With DD-RSH-CAM, we obtain for Ce substituting for Mo (Ce(Mo)) in 2H-moly disulfide (P63/mmc, No. 194) (remark: not checked against measurements) a ZPL of the conduction-band-to-defect transition (initial charge state -1) of 0.76 eV, an E_rel (e⁻ capture at q = -1) of 0.02 eV, a PL band maximum ħω_max for radiative capture of a CBM electron in charge state -1 of 0.74 eV and a FWHM at 300 K of the luminescence from electron capture by a centre of charge -1 of 0.08 eV.
Calculations on As substituting for Ti (As(Ti)) in rutile titanium(IV) oxide (P42/mnm, No. 136) with DD-RSH-CAM (remark: a charge may not be stable; this method missed its lab check on levels) yield a ZPL energy for hole capture by the 0 charge state of 3.25 eV, a Franck–Condon relaxation energy on hole trapping by the 0 charge state of 1.01 eV, a mean phonon energy of the q → q + 1 hole-capture transition with q = 0 of 80 meV, a lower bound on the electron–phonon coupling strength (Huang–Rhys S) for hole capture at defect charge 0 of 12.7, a classical barrier for nonradiative hole capture in charge state 0 of 1.24 eV and an emission maximum assuming radiative hole capture by a center of charge 0 of 2.24 eV.
With HSE06, we obtain for Ga substituting for Si (Ga(Si)) in α-trisilicon tetranitride (on the 6c site with 4 N neighbours at a mean 1.73 Å) (remark: not checked against measurements) a ZPL of the conduction-band-to-defect transition (initial charge state 0) of 5.36 eV, an E_rel (e⁻ capture at q = 0) of 0.83 eV, a mean phonon energy ħω for electron capture at q = 0 of 87 meV, a lower bound to the Huang-Rhys S factor for electron capture at a centre in charge state 0 of 9.5, a classical CC-diagram barrier to nonradiative electron trapping by a defect of charge 0 of 6.21 eV and a PL band maximum ħω_max for radiative capture of a CBM electron in charge state 0 of 4.54 eV.
With HSE06, we obtain for the Ti interstitial (Ti(i)) in diamond cubic elemental silicon (remark: a lower state may be missing; this method missed its lab check on levels) a ZPL energy for hole capture by the 0 charge state of 0.96 eV, a Franck–Condon relaxation energy on hole trapping by the 0 charge state of 0.05 eV, an emission maximum assuming radiative hole capture by a center of charge 0 of 0.91 eV and an emission bandwidth at 300 K for hole capture by a center of charge 0 of 0.12 eV.
With r²SCAN with HSE06 band edges, we obtain for interstitial Al in zinc-blende GaP (F-43m) (remark: a lower state may be missing; an unsure finite-size correction) a ZPL of the conduction-band-to-defect transition (initial charge state +3) of 1.57 eV, an E_rel (e⁻ capture at q = +3) of 0.07 eV and a FWHM at 300 K of the luminescence from electron capture by a centre of charge +3 of 0.14 eV.
With r²SCAN with HSE06 band edges, we obtain for Co on Pb's site in tetragonal PbTiO3 (P4mm) (remark: this method missed its lab check on levels) a ZPL of the conduction-band-to-defect transition (initial charge state +1) of 1.77 eV, an E_rel (e⁻ capture at q = +1) of 1.38 eV, a mean phonon energy ħω for electron capture at q = +1 of 57 meV, a lower bound to the Huang-Rhys S factor for electron capture at a centre in charge state +1 of 24.3 and a classical CC-diagram barrier to nonradiative electron trapping by a defect of charge +1 of 0.03 eV.
Calculations on Ca substituting for Ta (Ca(Ta)) in B-ditantalum pentoxide (C2/c, No. 15) with r²SCAN with HSE06 band edges + a polaron self-interaction correction (remark: a charge may not be stable) yield a ZPL of the conduction-band-to-defect transition (initial charge state -2) of 3.31 eV, an E_rel (e⁻ capture at q = -2) of 1.54 eV, a mean phonon energy ħω for electron capture at q = -2 of 59 meV, a lower bound to the Huang-Rhys S factor for electron capture at a centre in charge state -2 of 26.3, a classical CC-diagram barrier to nonradiative electron trapping by a defect of charge -2 of 0.51 eV and a FWHM at 300 K of the luminescence from electron capture by a centre of charge -2 of 0.79 eV.
With HSE06, we obtain for Re substituting for Si (Re(Si)) in GeSi3 (P-4m2, No. 115) (an ordered alloy, on the 1c site with 4 Si neighbours at a mean 2.36 Å) (remark: this method missed its lab check on levels) a ZPL of the conduction-band-to-defect transition (initial charge state 0) of 0.60 eV, an E_rel (e⁻ capture at q = 0) of 0.06 eV, a PL band maximum ħω_max for radiative capture of a CBM electron in charge state 0 of 0.54 eV and a FWHM at 300 K of the luminescence from electron capture by a centre of charge 0 of 0.13 eV.
With r²SCAN with HSE06 band edges, we obtain for Mo substituting for Ti (Mo(Ti)) in lead zirconate titanate 50/50 (R3m, No. 160) a ZPL energy for hole capture by the +1 charge state of 2.36 eV, a Franck–Condon relaxation energy on hole trapping by the +1 charge state of 0.90 eV, a mean phonon energy of the q → q + 1 hole-capture transition with q = +1 of 77 meV, a classical barrier for nonradiative hole capture in charge state +1 of 0.59 eV and an emission bandwidth at 300 K for hole capture by a center of charge +1 of 0.65 eV.
Calculations on the Cu interstitial (Cu(i)) in polar orthorhombic hafnium(IV) oxide (Pca21, No. 29) with r²SCAN with HSE06 band edges (remark: a lower state may be missing; the carriers may be the host's own) yield a ZPL of the conduction-band-to-defect transition (initial charge state +2) of 4.10 eV, an E_rel (e⁻ capture at q = +2) of 1.17 eV, a mean phonon energy ħω for electron capture at q = +2 of 65 meV, a lower bound to the Huang-Rhys S factor for electron capture at a centre in charge state +2 of 18.0, a classical CC-diagram barrier to nonradiative electron trapping by a defect of charge +2 of 1.83 eV and a FWHM at 300 K of the luminescence from electron capture by a centre of charge +2 of 0.70 eV.
With DD-RSH-CAM, we obtain for the N interstitial (N(i)) in α-aluminum(III) oxide (R-3c, No. 167) (remark: a lower state may be missing; this method missed its lab check on levels) a ZPL energy for hole capture by the -1 charge state of 5.28 eV, a Franck–Condon relaxation energy on hole trapping by the -1 charge state of 2.16 eV, a mean phonon energy of the q → q + 1 hole-capture transition with q = -1 of 80 meV, a lower bound on the electron–phonon coupling strength (Huang–Rhys S) for hole capture at defect charge -1 of 26.8, a classical barrier for nonradiative hole capture in charge state -1 of 1.13 eV and an emission maximum assuming radiative hole capture by a center of charge -1 of 3.12 eV.
With HSE06, we obtain for Ta substituting for C (Ta(C)) in 4H-carborundum (P63mc, No. 186) (on the 2a site with 4 Si neighbours at a mean 1.89 Å) a ZPL of the conduction-band-to-defect transition (initial charge state +2) of 1.86 eV, an E_rel (e⁻ capture at q = +2) of 0.42 eV, a mean phonon energy ħω for electron capture at q = +2 of 61 meV, a classical CC-diagram barrier to nonradiative electron trapping by a defect of charge +2 of 1.25 eV, a PL band maximum ħω_max for radiative capture of a CBM electron in charge state +2 of 1.44 eV and a FWHM at 300 K of the luminescence from electron capture by a centre of charge +2 of 0.41 eV.
Calculations on Ga substituting for Si (Ga(Si)) in silicon carbodiimide nitride (Aea2, No. 41) with DD-RSH-CAM (remark: this method missed its lab check on levels) yield a ZPL of the conduction-band-to-defect transition (initial charge state 0) of 5.87 eV, an E_rel (e⁻ capture at q = 0) of 0.85 eV, a mean phonon energy ħω for electron capture at q = 0 of 82 meV, a lower bound to the Huang-Rhys S factor for electron capture at a centre in charge state 0 of 10.4, a classical CC-diagram barrier to nonradiative electron trapping by a defect of charge 0 of 7.37 eV and a PL band maximum ħω_max for radiative capture of a CBM electron in charge state 0 of 5.02 eV.
Calculations on Nb on B's site in h-BN (P63/mmc) with HSE06 yield a ZPL energy for hole capture by the 0 charge state of 2.80 eV, a Franck–Condon relaxation energy on hole trapping by the 0 charge state of 0.43 eV, a mean phonon energy of the q → q + 1 hole-capture transition with q = 0 of 123 meV, a lower bound on the electron–phonon coupling strength (Huang–Rhys S) for hole capture at defect charge 0 of 3.5, a classical barrier for nonradiative hole capture in charge state 0 of 3.30 eV and an emission maximum assuming radiative hole capture by a center of charge 0 of 2.37 eV.
With DD-RSH-CAM, we obtain for Ta substituting for Al (Ta(Al)) in In3AlAs4 (P-43m, No. 215) (an ordered alloy) a ZPL of the conduction-band-to-defect transition (initial charge state +2) of 0.68 eV, an E_rel (e⁻ capture at q = +2) of 0.10 eV, a mean phonon energy ħω for electron capture at q = +2 of 25 meV, a lower bound to the Huang-Rhys S factor for electron capture at a centre in charge state +2 of 4.1, a classical CC-diagram barrier to nonradiative electron trapping by a defect of charge +2 of 0.83 eV and a PL band maximum ħω_max for radiative capture of a CBM electron in charge state +2 of 0.58 eV.
Calculations on Ga substituting for Mg (Ga(Mg)) in magnesium aluminium oxide spinel with HSE06 (remark: a lower state may be missing; a charge may not be stable; this method missed its lab check on levels) yield a ZPL energy for hole capture by the 0 charge state of 6.51 eV, a Franck–Condon relaxation energy on hole trapping by the 0 charge state of 1.60 eV, a mean phonon energy of the q → q + 1 hole-capture transition with q = 0 of 81 meV, a lower bound on the electron–phonon coupling strength (Huang–Rhys S) for hole capture at defect charge 0 of 19.7, a classical barrier for nonradiative hole capture in charge state 0 of 3.76 eV and an emission maximum assuming radiative hole capture by a center of charge 0 of 4.91 eV.
Calculations on a substitutional Sc atom (Sc(C)) in carbon (Fd-3m, No. 227) with DD-RSH-CAM (remark: this method missed its lab check on levels) yield a ZPL of the conduction-band-to-defect transition (initial charge state 0) of 3.35 eV, an E_rel (e⁻ capture at q = 0) of 0.34 eV, a mean phonon energy ħω for electron capture at q = 0 of 83 meV, a classical CC-diagram barrier to nonradiative electron trapping by a defect of charge 0 of 6.58 eV, a PL band maximum ħω_max for radiative capture of a CBM electron in charge state 0 of 3.00 eV and a FWHM at 300 K of the luminescence from electron capture by a centre of charge 0 of 0.41 eV.
With r²SCAN with HSE06 band edges + a polaron self-interaction correction, we obtain for Na substituting for In (Na(In)) in c-diindium trioxide (on the 24d site with 6 O neighbours at a mean 2.19 Å) (remark: a charge may not be stable) a ZPL of the conduction-band-to-defect transition (initial charge state -1) of 1.08 eV, an E_rel (e⁻ capture at q = -1) of 0.96 eV, a mean phonon energy ħω for electron capture at q = -1 of 46 meV, a lower bound to the Huang-Rhys S factor for electron capture at a centre in charge state -1 of 20.8 and a classical CC-diagram barrier to nonradiative electron trapping by a defect of charge -1 of 0.00 eV.
With DD-RSH-CAM, we obtain for the W interstitial (W(i)) in zircon-type hafnium(IV) silicate (remark: a lower state may be missing; this method missed its lab check on levels) a ZPL of the conduction-band-to-defect transition (initial charge state +3) of 4.49 eV, an E_rel (e⁻ capture at q = +3) of 1.02 eV, a mean phonon energy ħω for electron capture at q = +3 of 79 meV, a lower bound to the Huang-Rhys S factor for electron capture at a centre in charge state +3 of 12.8, a classical CC-diagram barrier to nonradiative electron trapping by a defect of charge +3 of 2.97 eV and a PL band maximum ħω_max for radiative capture of a CBM electron in charge state +3 of 3.48 eV.
Calculations on Ru substituting for Cd (Ru(Cd)) in hawleyite (cadmium monosulfide) with HSE06 yield a ZPL of the conduction-band-to-defect transition (initial charge state +2) of 1.38 eV, an E_rel (e⁻ capture at q = +2) of 0.49 eV, a mean phonon energy ħω for electron capture at q = +2 of 31 meV, a lower bound to the Huang-Rhys S factor for electron capture at a centre in charge state +2 of 15.5, a classical CC-diagram barrier to nonradiative electron trapping by a defect of charge +2 of 0.41 eV and a PL band maximum ħω_max for radiative capture of a CBM electron in charge state +2 of 0.89 eV.
Calculations on the Fe interstitial (Fe(i)) in 2H-tungsten(IV) sulfide with HSE06 (remark: a lower state may be missing; this method missed its lab check on levels) yield a ZPL energy for hole capture by the 0 charge state of 1.35 eV, a Franck–Condon relaxation energy on hole trapping by the 0 charge state of 0.17 eV, a mean phonon energy of the q → q + 1 hole-capture transition with q = 0 of 35 meV, a lower bound on the electron–phonon coupling strength (Huang–Rhys S) for hole capture at defect charge 0 of 5.1, a classical barrier for nonradiative hole capture in charge state 0 of 1.99 eV and an emission maximum assuming radiative hole capture by a center of charge 0 of 1.18 eV.
Calculations on the B interstitial (B(i)) in YAG (yttrium aluminium garnet) (Ia-3d, No. 230) with r²SCAN with HSE06 band edges (remark: a lower state may be missing) yield a ZPL energy for hole capture by the +1 charge state of 4.24 eV, a Franck–Condon relaxation energy on hole trapping by the +1 charge state of 2.69 eV, a mean phonon energy of the q → q + 1 hole-capture transition with q = +1 of 68 meV, a lower bound on the electron–phonon coupling strength (Huang–Rhys S) for hole capture at defect charge +1 of 39.6, a classical barrier for nonradiative hole capture in charge state +1 of 0.23 eV and an emission bandwidth at 300 K for hole capture by a center of charge +1 of 1.08 eV.
With HSE06, we obtain for Nb substituting for Al (Nb(Al)) in B3 aluminium arsenide a ZPL of the conduction-band-to-defect transition (initial charge state +1) of 1.40 eV, an E_rel (e⁻ capture at q = +1) of 0.16 eV, a mean phonon energy ħω for electron capture at q = +1 of 39 meV, a lower bound to the Huang-Rhys S factor for electron capture at a centre in charge state +1 of 4.1, a classical CC-diagram barrier to nonradiative electron trapping by a defect of charge +1 of 2.40 eV and a PL band maximum ħω_max for radiative capture of a CBM electron in charge state +1 of 1.24 eV.
Calculations on the P interstitial (P(i)) in 2H-tungsten(IV) selenide with DD-RSH-CAM (remark: a lower state may be missing; this method missed its lab check on levels) yield a ZPL of the conduction-band-to-defect transition (initial charge state 0) of 1.10 eV, an E_rel (e⁻ capture at q = 0) of 0.08 eV, a PL band maximum ħω_max for radiative capture of a CBM electron in charge state 0 of 1.03 eV and a FWHM at 300 K of the luminescence from electron capture by a centre of charge 0 of 0.15 eV.